Simulation summary

1. Nb3Ti4Ge4 [Immm]: PBEsol density of states within about 0.4 eV of the Fermi level 0.731 states/eV per atom
2. Li-Cu compound Li7Cu [Cmmm], +4.5% [010]/[100] shear strain: PBEsol density of states within about 0.2 eV of the Fermi level 0.385 states/eV per atom, energy relative to the unstrained cell 1.324 meV/atom, shear stress 0.563 GPa
3. MnFe6Co [P4/mmm], -1.5% uniaxial strain along [001]: PBEsol density of states within about 0.2 eV of the Fermi level 1.008 states/eV per atom, spin polarisation near the Fermi level 32.22 %, largest spin moment on one atom 2.255 μB, energy relative to the unstrained cell 1.443 meV/atom, uniaxial stress, positive in tension -2.819 GPa
4. Ac2SeTeH2 [P-3m1]: M06-SX volume 24.1 Å³ per atom
5. In2Ga2P3As [Pm], under biaxial strain of +0.75% in the (001) plane: PBEsol energy relative to the unstrained cell 1.090 meV/atom, mean in-plane stress, positive in tension 1.047 GPa
6. La2PtSb2 (lanthanum platinum antimonide) [P6_3/mmc]: SevenNet-l3i5 (machine-learned potential) lowest optical phonon at the zone centre (negative if imaginary) -41.89 cm⁻¹
7. In3Al3As4P2 [Cm]: PET-OMAD-S (machine-learned potential) shear modulus (Hill average) 30.42 GPa, Young's modulus (Hill average) 78.84 GPa, Poisson's ratio (Hill average) 0.296, Vickers hardness (empirical estimate) 4.594 GPa, longitudinal speed of sound in a polycrystal 4.858 km/s, transverse speed of sound in a polycrystal 2.616 km/s
8. CsO3Cl [R3m]: SCAN energy of formation -0.90 eV per atom [experimental value: formation enthalpy -98.4 kcal/mol (298 K)]
9. CrNi6Pb [P4/mmm]: MS0 (remark: doubtful) energy of formation 0.11 eV per atom
10. Ti3TaSn2 [P-3m1]: PBEsol (remark: without LO-TO splitting) top optical phonon 276 cm⁻¹
11. Li2MnSnSe4 (lithium manganese tin selenide) [I-4], under biaxial strain of +3% in the (110) plane: PBEsol volume 25.6 Å³ per atom
12. CaNi2AlAs (calcium nickel aluminum arsenide) [I-4m2]: BEEF-vdW energy of formation -0.43 eV per atom
13. V-Pd compound VPd3 [P6_3/mmc], under biaxial strain of -0.75% in the (0001) plane: HSE06 theoretical band gap 0.00 eV
14. Au-In compound Au3In2 [P-3m1]: HSE06 (remark: doubtful: it includes the strain energy of another functional's geometry) energy of formation -0.20 eV per atom
15. chalcopyrite ZnGeAs2, at 0.5 GPa: HSE06 theoretical smallest direct gap 1.071 eV [experimental value: ZnGeAs2 (chalcopyrite, I-42d) at ambient pressure: band gap 1.15 eV (at Γ)]
16. YGaCO [P6_3mc]: AM05 volume 13.5 Å³ per atom
17. C8H6BrN3O2 [P-1], at 4 GPa: PBEsol+D3(BJ) theoretical smallest direct gap 2.692 eV
18. C28H20N2O2S2 [P2_1/c], at 0.5 GPa: r²SCAN+D3(BJ) lowest optical phonon at the zone centre (negative if imaginary) 32.68 cm⁻¹
19. BaDyO6I [P312]: r²SCAN+SOC largest spin moment on one atom 4.802 μB, largest orbital moment on one atom, in size 1.412 μB
20. SrLaFeSnO6 [Pc]: vdW-DF-cx (remark: not the ground state) net moment 0.50 μB per atom
21. Cr4Cu2CN [Pmm2], +1.5% [001] uniaxial strain: HSE06 theoretical band gap 0.00 eV
22. CsHgAs3O6 [R3]: HSE06@PBE theoretical smallest direct gap 3.059 eV
23. CuVF6 [R-3]: HSE06 (remark: doubtful) theoretical band gap 0.96 eV
24. ZrMn2P2 (zirconium manganese phosphide) [I4/mmm]: optPBE-vdW energy of formation -0.81 eV per atom
25. Ca2Ag7AuP4 (calcium silver gold phosphide) [Pm], under biaxial strain of +2.4% in the (001) plane: r²SCAN density of states within about 0.4 eV of the Fermi level 0.151 states/eV per atom, energy relative to the unstrained cell 8.341 meV/atom, mean in-plane stress, positive in tension 2.909 GPa
26. GaAl3AsSb3 [P3m1], +2% biaxial strain in the (10-10) plane, other dimensions held: LDA (remark: doubtful: the k-mesh, or the interpolation on it, may be too coarse) density of states within about 0.2 eV of the Fermi level 0.038 states/eV per atom
27. BaV5O8 (barium vanadium oxide) [P4/m]: LDA (remark: doubtful: it includes the strain energy of another functional's geometry) energy of formation -2.77 eV per atom
28. tetragonal SrCuO2: rMS-RPBEl volume 13.7 Å³ per atom
29. SrPbGeSe4 [Ama2], +3.6% [100]/[010] shear strain: MN12-SX onset of strong absorption (10 per μm) 2.694 eV, reflectance at 589 nm 26.30 %, refractive index at 589 nm 3.106, extinction coefficient at 589 nm 0.001, refractive index at 193 nm 1.975, extinction coefficient at 193 nm 1.980
30. Sn3Pb3STe5 [Cm]: HSE06 lattice constant a 23.67 Å, lattice constant b 4.491 Å, lattice constant c 7.777 Å, density 6.984 g/cm³, mean distance to the nearest neighbour 2.984 Å, β of the conventional cell 108.6 °
31. WCo3Ni4 [I4/mmm]: MACE-MPA-0 (machine-learned potential) energy of formation -0.01 eV per atom
32. HgMn6S7 (mercury manganese sulfide) [I-4m2]: r²SCAN energy of formation -0.93 eV per atom